Simulation summary

Crystal, Symmetry, Theory, Remark, Mixing energy relative to La2Ru2Zn and La2Ru2Cd in the Immm structure [meV/atom]
La6Ru6ZnCd2, Immm, BEEF-vdW, doubtful: it includes the strain energy of another functional's geometry, 4.191